DFT results

HSE06 run on Re2S2TeSe (Imm2) finished: volume per atom = 20.0 Å³ per atom
HSE06+D3 run on trigonal AlTe (P-3m1, No. 164) finished: volume per atom = 31.8 Å³ per atom
vdW-DF2 run on hexagonal Al3CuSc3Si2 (P-62m, No. 189) finished: volume per atom = 17.6 Å³ per atom
MACE-MPA-0 (machine-learned potential) run on MgAgZn2 (Cmmm) finished: volume per atom = 17.0 Å³ per atom
PBEsol run on cubic AgGaZr2 (Fm-3m, No. 225) finished: volume per atom = 18.9 Å³ per atom
r2SCAN-L run on ZnPd2Si2 (C2/m) finished: volume per atom = 16.3 Å³ per atom
HSE06 run on tetragonal Ag5F8La (I-4m2, No. 119) finished: volume per atom = 15.8 Å³ per atom
SevenNet-0 (machine-learned potential) run on tetragonal AgPt5Ta2 (P4/mmm, No. 123) finished: volume per atom = 16.1 Å³ per atom
PBEsol run on tetragonal BeCdSe4Zn2 (P-42m, No. 111) finished: volume per atom = 22.2 Å³ per atom
LDA run on hexagonal ordered Si0.5Sn0.5 (P63mc, No. 186), -1.5% (0001) biaxial strain finished: volume per atom = 25.2 Å³ per atom
PBEsol run on rhombohedral Al4AsBiSb2 (R3m, No. 160) finished: volume per atom = 28.2 Å³ per atom
LDA run on half-Heusler AsIrTi (F-43m, No. 216), +0.5% (001) biaxial strain finished: volume per atom = 16.6 Å³ per atom